Calculated properties

Formula  Symmetry  Case  Functional  Remark  Result
gas-phase protolysis Co(Me-amd)2 + HCl → Co(Me-amd)Cl + HMe-amd  -  HMe-amd: N,N'-dimethylacetamidine, Me-amd: N,N'-dimethylacetamidinate  PW6B95-D3(BJ)//ωB97X-D3(BJ)  the same calculation in ωB97M-V missed its lab check on transition metals' reaction enthalpies  reaction enthalpy at 298 K -38.2 kJ/mol
chemisorbed atomic C adlayer on mixed Al/Cu-terminated θ-CuAl2(101)  -  slab cell with a surface area of 1.41 nm²  rev-vdW-DF2  the surface itself rearranges  work function (0.7 per nm²) 4.56 eV; mean Bader charge per adsorbate (0.7 per nm²) -2.64 e
gas-phase formation of Zr(CH3)Cl3 and Ga(CH3)2Cl from ZrCl4 and Ga(CH3)3 via ligand exchange  -  -  r2SCAN-D4//ωB97X-D3(BJ)  not checked against measurements  reaction enthalpy at 298 K 35.2 kJ/mol
HfSiO4  I41/amd  Ru migration by the interstitial mechanism, path: the lowest for long-range travel along one line, charge +1  GGA-PBEsol  a change of spin could lower the barrier; the supercell may bias an open shell's anisotropy; not checked against measurements  lowest principal value of the saddle's elastic dipole less the ground state's orientation average (positive if it expands the crystal) -2.5 eV; middle principal value of the saddle's elastic dipole less the ground state's orientation average (positive if it expands the crystal) 2.5 eV; highest principal value of the saddle's elastic dipole less the ground state's orientation average (positive if it expands the crystal) 3.1 eV
reaction AlH(CH3)2* → AlH(CH3)* + CH3* on Al-terminated RuAl(100) precovered with 1.9 chd per nm²  -  1.61 nm² cell, chd: 1,3-cyclohexadiene  harmonic transition-state theory on optB88-vdW//rev-vdW-DF2  the same calculation in rev-vdW-DF2 missed its lab check on clean surfaces' barriers  log10 of the forward rate constant in s⁻¹ (200 °C) 3.3; log10 of the forward rate constant in s⁻¹ (300 °C) 5.1; log10 of the forward rate constant in s⁻¹ (400 °C) 6.3; log10 of the backward rate constant in s⁻¹ (300 °C, per site at unit coverages) 7.1; log10 of the reaction probability per collision from the gas (300 °C, if the layer doesn't block it) 0.0
polar orthorhombic (Pca21) ZrO2 with Be on 3.12% of the cation sites and compensating vacancies on 1.56% of the O sites  -  (111) epitaxial film, biaxial strain of 0%, alloy modelled by one Zr31BeO63 SQS, spatially uniform switching by oxygen transit through the metal planes, via Pbcm  r2SCAN+rVV10  -  mean travel of the anions relative to the cations 0.746 Å; effective charge of an anion over its travel -2.02 e
t-phase HfO2 (space group P42/nmc) with 9.38 cation% La and 9.38 cation% V  -  unstressed, disorder represented by a single Hf26La3V3O64 quasirandom cell  GGA-PBEsol  the same calculation in r2SCAN+rVV10 missed its lab check; the tetragonal cell is distorted, and is tetragonal only on average  mean static permittivity (at fixed strain) 36.7; lowest principal static permittivity (at fixed strain) 25.1; middle principal static permittivity (at fixed strain) 39.2; highest principal static permittivity (at fixed strain) 45.7
shorted capacitor of wurtzite Al0.67Sc0.33N (0001) on Pt(111) and under Zr-ended ZrN(111)  -  8 cation planes thick, ordered alloy with zigzag chains of the rarer cation, fcc Pt and rock-salt ZrN strained to fit the film, abrupt single-domain model, at the top electrode  spin-polarized r2SCAN+rVV10 on geometries relaxed without spin  the same calculation in r2SCAN+rVV10 missed its lab check; includes any change in the interface's bonding  change in the electron barrier on polarization switching (pointing away from the electrode minus toward it) 0.59 eV
single W adatom on the Cu(111) surface whose outermost layer is one-quarter Co  -  -  r2SCAN+rVV10  this method missed its lab check on metal adatoms; the adatom is metastable, as it's lower once it enters or rearranges the surface; the added element's arrangement is assumed  adsorption energy from the free atom (negative if bound) -3.934 eV
amorphous-phase Sc2O3  -  one Ar atom  rev-vdW-DF2 on r2SCAN+rVV10 geometries  not checked against measurements; a learned potential made the glass; in some cells a lower path may be missing, or what the saddle joins is unconfirmed, or the top is approximate, as no saddle converged, or the gas only turns or shifts at the saddle  barrier to permeation (highest point of the easiest path through the glass, relative to the free gas, median over 5 cells) 4.87 eV; barrier to diffusion (highest point of the easiest path through the glass, relative to the lowest site, median over 5 cells) 3.13 eV
alpha-Al2O3  R-3c  Ta_i, total magnetic moment 2 μB for q = -1 and 1 μB for q = -2, metastable configuration at q = -1  HISS  one charge is never the lowest (negative U); such barriers missed their lab check, and real ones can be far lower  classical capture barrier from the configuration-coordinate curves (electron capture at charge -1) 0.46 eV; Marcus capture barrier (electron capture at charge -1) 0.40 eV
amorphous mixed oxide of indium, gallium and zinc in the atomic proportions 10:1:1  -  O atom (bonded to 2 In and 1 Ga; 3.84 Å from the defect) at an O vacancy holding one H (charge -1; as H on metal; the missing O was bonded to 4 In; nearest metals In at 2.0 Å, In at 2.4 Å, Zn at 2.6 Å, In at 2.8 Å and In at 2.8 Å)  LAK on r2SCAN geometries  such values missed their lab check; a learned potential made the glass; it may ionize in a larger cell; metals trap two of the electrons, and in HSE06 such forms are almost never as stable as charge +1; includes a lasting rearrangement of the glass  quadrupole coupling C_Q of ¹⁷O 4.91 MHz
LaCl3(10-10)  -  reaction La(acnac)2* + Cl* → La vacancy + LaCl(acnac)2(g) (acnac = 4-iminopent-2-en-2-olate) at a top La atom (originally bonded to 8 Cl), 1.96 nm² cell  ωB97M-V//r2SCAN+rVV10  not checked against measurements  desorption energy of the etch product 5.38 eV
SnO2  P42/mnm  rutile-type structure, in tension along [110], other stresses relaxed  r²SCAN  past the first instability in r2SCAN  volume change (at 10% tensile strain) 8.3 %; volume change (at 12.5% tensile strain) 10.8 %; volume change (at 15% tensile strain) 13.3 %; volume change (at 17.5% tensile strain) 16.0 %; volume change (at 20% tensile strain) 18.6 %
baddeleyite (ZrO2)  -  N_O-N_O pair, charge +3, spin 1/2, on the O site with 3 Zr at a mean 2.09 Å and the O site with 3 Zr at a mean 2.09 Å, about C1 symmetry, nucleus: O with 4 Zr at 2.15 to 2.27 Å, 2.99 Å from the atom with the most spin  HSE  -  principal ¹⁷O hyperfine value (smallest in size) -0.62 MHz; principal ¹⁷O hyperfine value (middle in size) -0.65 MHz; principal ¹⁷O hyperfine value (largest in size) -7.24 MHz; core-polarization part of the isotropic ¹⁷O hyperfine coupling 1.66 MHz
adsorbate-free Ru (0001) facet  -  C atom (bonded to 3 H and Si) of intact adsorbed SiMeCl3, at a coverage of 0.99/nm²  r2SCAN ΔSCF on r2SCAN+rVV10 geometries  not checked against measurements; at best metastable, as a reacted form is lower  core-level C 1s binding-energy shift (relative to C bonded to 3 H and Si in gaseous SiMeCl3, after adding the adsorbate-free surface's work function) -1.08 eV; initial-state part of the C 1s shift (relative to C bonded to 3 H and Si in gaseous SiMeCl3, after adding the adsorbate-free surface's work function) 1.05 eV; final-state (screening) part of the C 1s shift (relative to C bonded to 3 H and Si in gaseous SiMeCl3, after adding the adsorbate-free surface's work function) -2.13 eV
(0001) GaN capped with HfO2  -  O atom (bonded to 3 Hf at 2.05 to 2.14 Å; 3.0 Å from the defect's centre; 1.5 Å into the amorphous HfO2 from the interface at the N face (000-1) of GaN) at an N dangling bond (backed by three Ga) (charge -1; 1.1 Å into the GaN from the interface at the N face (000-1) of GaN) in a stack  HSE  one small model of the interface  intrinsic-atomic-orbital (IAO) charge of O (ground state) -0.77 e
the gas-phase protolysis Ti(CH3)Cl3 + CH3CH(CH3)OH → Ti(CH3CH(CH3)O)(CH3)Cl2 + HCl  -  -  PW6B95-D3(BJ)//ωB97X-D3(BJ)  the same calculation in ωB97M-V missed its lab check on activation energies  activation enthalpy at 298 K (from separated reactants, singlet path) 11.0 kJ/mol
transition state of the gas-phase reaction Hf(CH3O)(MeCp)2(CH3) + cyclo[CH2SiH2CH2SiH2] → Hf(CH2SiH2CH2SiH2(cyclo[CHCHCHCHC(CH3)]))(CH3O)(MeCp)(CH3)  -  singlet path; second reactant: a molecular model of a carbosilane ring of two Si; surface modeled: a low-k organosilicate  ωB97X-D3(BJ)  another of the model's groups binds in the highest saddle, which may lie too low  Si-C distance (forming bond) 2.36 Å; Si-C Mayer bond order (forming bond) 0.44
amorphous ternary oxide containing indium and gallium in a mole ratio of 1 to 2  -  O atom (neighbours Ga at 1.86 Å (which has 4 O), In at 2.02 Å (4 O), In at 2.34 Å (5 O); 1.7 Å from the defect) at an O vacancy (charge +2; the missing O was bonded to 2 In and 1 Ga; nearest metals In at 1.6 Å, Ga at 2.6 Å, In at 2.6 Å, Ga at 3.1 Å and Ga at 3.6 Å)  LAK ΔSCF on r2SCAN geometries  not checked against measurements; a learned potential made the glass; includes a lasting rearrangement of the glass; without the cell's charged background, about 0.2 eV higher per unit of positive charge  core-level O 1s binding-energy shift (relative to its element's mean in the defect-free film) 0.18 eV
the reaction SiH3Cl* → SiH2Cl* + H* on Ni/Si-terminated NiSi(111) precovered with 6.9 Cl per nm²  -  1.16 nm² cell  harmonic transition-state theory on optB88-vdW//rev-vdW-DF2  the same calculation in rev-vdW-DF2 missed its lab check on clean surfaces' barriers; the layer rearranges into a higher form than its reference, and a lower one may exist  log10 of the backward rate constant in s⁻¹ (300 °C, per site at unit coverages) 8.1
zinc-blende CdTe  F-43m  Cl on Te's site  DD-RSH-CAM  a charge may not be stable; a further charge may be stable; this method missed its lab check  highest stable charge 1 e; lowest stable charge -1 e
bond scission in Ta(CH3O)2(NH2)* to give Ta(CH3O)2* and NH2* on the N-terminated ε-TaN(10-11) slab  -  -  optB88-vdW//rev-vdW-DF2  this method puts whole depositions too far uphill  reaction energy (each species adsorbed separately) -0.47 eV
V_O–2H complex near the Al2O3/In0.5Ga0.5As(110) interface  -  0.3 Å from Al2O3/In0.5Ga0.5As interface 1 on the upper (110) face of In0.5Ga0.5As, within the amorphous Al2O3  r²SCAN  one site in one model; shallow levels aren't counted; includes a wider rearrangement of the stack  stable charge across the gap of In0.5Ga0.5As 2 e
lone Cu adatom on 1.5% biaxially compressed Ag(111)  -  -  transition-state theory on RPBE with r2SCAN+rVV10's prefactor  not checked against measurements; only a scale, as the barrier is under 3 kT  rate per path of hopping in the easiest direction (25 °C) 1.4e+11 s⁻¹; rate per path of hopping in the easiest direction (100 °C) 2.4e+11 s⁻¹; rate per path of hopping in the easiest direction (250 °C) 4.4e+11 s⁻¹; rate per path of hopping in the easiest direction (400 °C) 6.2e+11 s⁻¹
Ni3Si  Pm-3m  I_i, ground-state site, I source: HI, by-product: H2  RPBE on rescaled r2SCAN geometries  not checked against measurements; the lowest interstitial has a host atom off its site, which may take a high barrier to reach; the whole cell distorts with the interstitial, so it may depend much on the cell's size; the small cell strains the interstitial, raising its energy  solution energy (without zero-point energy) 7.22 eV; solution energy (with zero-point energy from r2SCAN) 7.24 eV
Mo(CO)6(g) + 4 Si2Cl6(g) → MoSi2(s) + 6 SiCl4(g) + 6 CO(g)  -  -  CCSD(T) with measured sublimation enthalpies and rev-vdW-DF2's formation energy of the solid  -  reaction enthalpy at 298 K 0.17 eV
amorphous ternary oxide containing gallium and zinc in a mole ratio of 5 to 1  -  O atom (bonded to 2 Ga and 1 Zn; 2.48 Å from the defect) at interstitial H (charge -1; as H on metal; nearest metals Ga at 1.6 Å, Ga at 2.1 Å, Ga at 2.5 Å, Ga at 3.0 Å and Ga at 3.7 Å)  LAK on r2SCAN geometries  such values missed their lab check; a learned potential made the glass; usually not the lowest form at this charge; includes a lasting rearrangement of the glass  quadrupole coupling C_Q of ¹⁷O 4.73 MHz
CHCCHCCHC(a) → CHCCHCCH(a) + C(a) on the rhodium (100) surface  -  -  harmonic transition-state theory on rev-vdW-DF2  this method missed its lab check on barriers; the barrier may be too low, as DFT didn't follow the whole path  log10 of the forward rate constant in s⁻¹ (200 °C) 3.3; log10 of the forward rate constant in s⁻¹ (300 °C) 5.0; log10 of the forward rate constant in s⁻¹ (400 °C) 6.2; log10 of the backward rate constant in s⁻¹ (300 °C, per site at unit coverages) 2.2
P at an Ru site in a-Ru72B28  -  avg. over sites  r²SCAN  not checked against measurements; a learned potential made the glass; some hops end in hardly any well; only 2 sites gave a value; sites were chosen for an easy hop of the host's atom  barrier to hop into a neighbouring Ru vacancy 0.96 eV
amorphous SiO2 surface with 4.1 fluorine atoms per square nanometer  -  etch step (*O)SiF3 + ClF3(g) → *OClF2 + SiF4(g) (ClF3 breaking the last Si-O back bond; once the site has reacted with 2 HF), surface Si with pre-reaction bonds to F of 1.56, 1.57 and 1.57 Å and to O of 1.60 Å, of which the 1.60 Å one breaks, lateral cell area 1.45 nm²  HSE06-D3(BJ)//r2SCAN+rVV10 with a ωB97M-V cluster correction  not checked against measurements; one patch of a glass that a learned potential made; one site of one small amorphous model; the surface is metastable, as it has a lower form  adsorption energy before reaction (negative if bound) -0.33 eV; reaction energy (from the separated reactants to the separated products) 0.52 eV; reaction energy (from the separated reactants to the adsorbed products, before desorption) 0.14 eV
β-phase ZrF4(100) with a single added ZrF4 unit  -  reaction Zr* + 4 F* + 3 H2O(g) → ZrF(OH)3(g) + 3 HF(g) at the added Zr atom (originally bonded to 6 F), 1.54 nm² slab cell  rev-vdW-DF2//r2SCAN+rVV10  r2SCAN+rVV10 missed its lab check on which materials etch  overall reaction energy per atom removed 2.99 eV